Calculated properties

When Ru(acac)2(CO)2 adsorbed on Ru(0001) precovered with 5.0 H per nm² (1.59 nm² cell, acac: acetylacetonate) is calculated with rev-vdW-DF2 (remark: the search may have missed a lower arrangement of the layer), the shortest Ru_ads–Ru_surf distance is 2.89 Å, the shortest O–Ru bond length between adsorbate and surface is 2.08 Å, the shortest C–Ru bond length between adsorbate and surface is 1.92 Å, the maximum C–C bond distance in the adsorbate is 1.51 Å, the maximum Ru–O bond distance in the adsorbate is 2.15 Å and the maximum C–O bond distance in the adsorbate is 1.36 Å.